First-principles data

According to r²SCAN+rVV10, SrSeBr (Cmce) has a 4p orbital population per Se atom (occupied states) of 4.8, an E_F-referenced center of mass of the occupied Se 4p partial DOS of -1.94 eV, a 4p orbital population per Br atom (occupied states) of 5.7 and an E_F-referenced center of mass of the occupied Br 4p partial DOS of -2.94 eV.
At the r2SCAN level, Ti₆VBi (Amm2) shows an atomic volume of 18.0 Å³ per atom.
At the r2SCAN level, recoil-free γ-ray resonance absorption by iridium-193 in Y₃Sc₃IrSi₂ (P6̄2m) shows an Ir IS vs. Ir metal of 2.30 mm/s.
According to r²SCAN+rVV10, Rb₂TlAgBr₄ (Cmcm) has a theoretical band gap of 3.24 eV.
According to r2SCAN, Cr2Mn2Fe2GeSi (P-4m2) has a density of states at the Fermi level of 0.68 per eV per atom.
According to r²SCAN+U+rVV10, NaTlMn₂I₈ (P3̄) has a formation energy of -0.62 eV per atom.
At the r2SCAN level, Ti4Cu3Ga2 (C2/m) shows a 4p orbital population per Ga atom (occupied states) of 2.9 and an E_F-referenced center of mass of the occupied Ga 4p partial DOS of -2.93 eV.
According to r2SCAN, Mg₄Ag₃ (R3̄) has a NN Mg–Ag separation of 2.85 Å and a distance between nearest magnesium atoms of 2.89 Å.
According to r²SCAN+U, MgCo₄(P₂O₇)₄ (P1) has a single-crystal elastic constant C45 of 5.9 GPa, a single-crystal elastic constant C46 of 5.1 GPa and a single-crystal elastic constant C56 of -5.8 GPa.
At the r²SCAN+rVV10 level, Tl₂Y₂HfSe₆ (C2/m) shows an atomic volume of 29.4 Å³ per atom.
According to r2SCAN, ZrAg5 (C2/m) has an ε_2 at 3 eV excluding the intraband (Drude) term of 9.3 and an ε_2 at 5 eV excluding the intraband (Drude) term of 5.4.
At the r²SCAN+rVV10 level, Ba₃Zn₂Sb₂As₂ (C2/m) shows a density of states at the Fermi level of 0.085 per eV per atom.
At the r2SCAN level, CaAuIn₂ (Cmcm) shows an ε_2 at 3 eV excluding the intraband (Drude) term of 14 and an ε_2 at 5 eV excluding the intraband (Drude) term of 4.0.
According to r²SCAN+U shifted to the HSE06 gap, Cu2NiMn3(PO4)6 (P1) has a theoretical offset of the absorption onset above the band gap of 0.20 eV, an E_onset (direct absorption, α = 10/μm) of 3.08 eV, a linear absorption coefficient (direct transitions, 589 nm) of 0.90 per μm and an ideal solar cell efficiency for a 0.5 μm thick absorber with direct absorption only of 19.5 %.
At the r²SCAN+rVV10 level, Ba₆Rh₂AsBr₃ (C2/m) shows a formation energy of -1.36 eV per atom.
According to r²SCAN+rVV10, NaAu₂PSe₄ (I222) has a hole effective mass along [010] of 0.39 m_0, a m_h* along c of 0.52 m_0 and a hole effective mass along the a axis of 1.9 m_0.
At the r2SCAN level, Cu₅Sn (C2/m) shows a bulk modulus B of 137 GPa.
According to HSE06, KNaRhCl₆ (P312) has a theoretical band gap of 1.29 eV.
According to HSE06, TlPuSbO₆ (Cm) has a theoretical band gap of 2.01 eV.
At the r2SCAN level, Rb₂Zr₆O₁₃ (C2/m) shows an average Bader volume of Rb of 26.0 Å^3, an average Bader volume of Zr of 10.6 Å^3 and an average Bader volume of O of 16.2 Å^3.
At the r²SCAN+rVV10 shifted to the HSE06 gap level, C₄H₅N (Pnma) shows a n_∞ of 1.72, a high-frequency dielectric constant ε_∞ of 2.96, a n(589 nm) of 1.75, a zero-frequency electronic birefringence Δn(0) of 0.188, an optical anisotropy Δn (589 nm) of 0.208 and an Abbe number of 31.
At the r2SCAN level, TiNi12Ga3 (P4/mmm) shows a formation energy of -0.33 eV per atom.
At the r2SCAN level, ZrPt₉Al₂ (P4/mmm) shows a density of states at the Fermi energy including spin-orbit interaction of 0.51 per eV per atom and a cohesive energy E_c including the spin-orbit interaction of 5.76 eV per atom.
According to r2SCAN, Sc₄InSnN₂ (P6̄m2) has an ε_2 at 3 eV excluding the intraband (Drude) term of 11 and an ε_2 at 5 eV excluding the intraband (Drude) term of 8.1.
According to r2SCAN, CaInGa (P6₃mc) has an optical reflectivity R at 450 nm of 64 %, an optical reflectivity R at 550 nm of 70 %, an optical reflectivity R at 633 nm of 68 % and an optical reflectivity R at 650 nm of 66 %.
According to r²SCAN+rVV10, Ag₂MgCl₆ (P2₁/c) has a formation energy of -1.10 eV per atom.
At the r²SCAN shifted to the HSE06 gap level, La5O2NS4 (C2/m) shows a n_∞ of 2.39, a high-frequency dielectric constant ε_∞ of 5.72, a n(589 nm) of 2.52, a zero-frequency electronic birefringence Δn(0) of 0.071, an optical anisotropy Δn (589 nm) of 0.090 and an E_onset (direct absorption, α = 1/μm) of 2.88 eV.
At the r2SCAN level, AuSi (Cmcm) shows a solar absorptance at zero transmittance of 55 %, a VLT (10 nm film) of 22 %, a width of the photon-energy range with hyperbolic dispersion of 0.00 eV and an average imaginary part of the interband relative permittivity (800–2500 nm) of 11.
At the r2SCAN level, Sr₂SnS₃F₂ (Pnma) shows a fluorine electric field gradient (V_zz) of -0.24 ×10²¹ V/m² and a F quadrupolar asymmetry parameter η_Q of 0.06.
According to r²SCAN+U, KLiCoO₃ (Cmcm) has an energy above the ground-state hull of 66 meV per atom and a volumetric mass density of 3.60 g cm⁻³.
According to r²SCAN+rVV10, WMo₂Te₄Se₂ (P3m1) has an electron DOS effective mass of 1.1 m_0, a conduction band effective density of states N_c at 300 K of 3e+19 cm^-3, an energy distance from the lowest conduction band to the next of 0.68 eV, an effective hole mass of 1.3 m_0, a hole DOS mass m_dh of 2.1 m_0 and a N_V (300 K) of 7.5e+19 cm^-3.
At the r2SCAN level, Ni₂Pd₃Cu (P4/mmm) shows an atomic volume of 13.0 Å³ per atom.